Simulation summary

A C atom (in C6H19GaHfN3O2; bonded to 3 H and N; one of 6 alike) of the adsorbed product of the step Ga-O-H* + Hf(NMe2)4 → Ga-O-Hf(NMe2)3* + HNMe2 (earlier: GaMe3 binds at O-H and loses Me as CH4, then H2O replaces the grafted group's Me with OH, releasing CH4 (twice)) on α-cristobalite SiO2(101) surface with 4.9 single silanol groups per nm² (surface coverage 0.61 nm⁻²) was studied in HSE06 ΔSCF on r2SCAN+rVV10 geometries (remark: its lab check passed, but had no case like this; the product may have lower forms), where its core-level C 1s binding energy (from the vacuum level of the adsorbate-free surface, calibrated to one measured line) equals 291.21 eV.
Within PBEsol ΔSCF on r2SCAN+rVV10 geometries, a C atom (bonded to H and 2 C; one of 3 alike) of intact adsorbed benzaldehyde on bare (111)-oriented copper surface (surface coverage 1.14 nm⁻²) (remark: its lab check passed, but had no case like this) is found to have a core-level C 1s binding energy (from the Fermi level, calibrated to one measured line) of 284.38 eV.
Within PBEsol ΔSCF on r2SCAN+rVV10 geometries, a C atom (in C4H10AlO; bonded to 3 H and C; one of 2 alike) of reacted AlMe2(OiPr) (split into C4H10AlO (on Co and Si) and CH3 (on Si)) on adsorbate-free CoSi2(111) cut to expose an intact Si-Co-Si sandwich layer (surface coverage 0.91 nm⁻²) (remark: its lab check passed, but had no case like this; other products may be lower; the hole is probably overscreened in this small cell) is found to have a core-level C 1s binding energy (from the Fermi level, calibrated to one measured line) of 285.20 eV.
Within r2SCAN ΔSCF on r2SCAN+rVV10 geometries, a C atom (bonded to 3 H and C; one of 4 alike) of intact adsorbed SiH3(NiPr2) on a-HfO2 with OH coverage of 6.7 nm⁻² (surface coverage 0.84 nm⁻²) (remark: its lab check passed, but had no case like this; one small patch, and a learned potential made the glass) is found to have a core-level C 1s binding energy (from the vacuum level of the adsorbate-free surface, calibrated to one measured line) of 289.83 eV.
Within PBEsol ΔSCF on r2SCAN+rVV10 geometries, a C atom (in CH3; bonded to 3 H, and to 3 Ru of the surface) of the adsorbed product of the step NMe2* → NMe* + CH3* (earlier: NMe2 is adsorbed alone) on bare (0001)-oriented ruthenium surface (surface coverage 0.99 nm⁻²) (remark: its lab check passed, but had no case like this; the product may have lower forms) is found to have a core-level C 1s binding energy (from the Fermi level, calibrated to one measured line) of 284.29 eV.
A C atom (in C3H8N; bonded to 3 H and N) of the adsorbed product of the step Hf(NEtMe)4 → Hf(NEtMe)3* + NEtMe* on bare (0001) β-Si3N4 (surface coverage 0.67 nm⁻²) was studied in r2SCAN ΔSCF on r2SCAN+rVV10 geometries (remark: its lab check passed, but had no case like this; the surface is metastable, as it has a lower form; the product may have lower forms), where its core-level C 1s binding energy (from the vacuum level of the adsorbate-free surface, calibrated to one measured line) equals 290.42 eV.
Within r2SCAN ΔSCF on r2SCAN+rVV10 geometries, a C atom (in CH3; bonded to 3 H, and to Si of the surface) of reacted InMe3 (split into C2H6ClIn (with Cl from the slab, with no bond to the surface) and CH3 (on Si)) on Si(100)-(2×1) with two Cl atoms per dimer, one at each end (surface coverage 0.85 nm⁻²) (remark: its lab check passed, but had no case like this; other products may be lower) is found to have a core-level C 1s binding energy (from the vacuum level of the adsorbate-free surface, calibrated to one measured line) of 289.41 eV.
A C atom (bonded to 3 H and C; one of 3 alike) of intact adsorbed GaEt3 on bare (110)-oriented molybdenum surface (surface coverage 0.89 nm⁻²) was studied in PBEsol ΔSCF on r2SCAN+rVV10 geometries (remark: its lab check passed, but had no case like this; at best metastable, as a reacted form is lower), where its core-level C 1s binding energy (from the Fermi level, calibrated to one measured line) equals 284.57 eV.
Within RPBE ΔSCF on r2SCAN+rVV10 geometries, a C atom (bonded to 2 F, and to 2 Rh of the surface) of intact adsorbed CF2 on bare (111)-oriented rhodium surface (surface coverage 1.01 nm⁻²) (remark: its lab check passed, but had no case like this) is found to have a core-level C 1s binding energy (from the Fermi level, calibrated to one measured line) of 286.93 eV.
Within PBEsol ΔSCF on r2SCAN+rVV10 geometries, a C atom (in C5H14AlO; bonded to H, O and 2 C) of reacted AlMe2(OiPr) (turned into C5H14AlO (with H from the slab, on O)) on TiN(111), with a full layer of O in the places of the next N, and H on one O in three (coverage 1.08 per nm²) (remark: its lab check passed, but had no case like this; an idealized termination; other products may be lower; the hole is probably overscreened in this small cell) is found to have a core-level C 1s binding energy (from the Fermi level, calibrated to one measured line) of 287.85 eV.
A C atom (bonded to 2 H, C and Al, and to Ni of the surface) of intact adsorbed AlEt3 on bare NiSi(010), in the setting Pnma, whose b is the shortest axis (coverage 0.89 per nm²) was studied in r2SCAN ΔSCF on r2SCAN+rVV10 geometries (remark: its lab check passed, but had no case like this; the thin slab distorts; the surface is metastable, as it has a lower form; at best metastable, as a reacted form is lower), where its core-level C 1s binding energy (from the Fermi level, calibrated to one measured line) equals 283.67 eV.
A C atom (bonded to H, 2 C and Ru; one of 7 alike) of intact adsorbed Ru(EtCp)2 on bare (111)-oriented iridium surface (surface coverage 0.98 nm⁻²) was studied in r2SCAN ΔSCF on r2SCAN+rVV10 geometries (remark: its lab check passed, but had no case like this; partly dissociated, with a bond stretched by over 18%; at best metastable, as a reacted form is lower), where its core-level C 1s binding energy (from the Fermi level, calibrated to one measured line) equals 284.65 eV.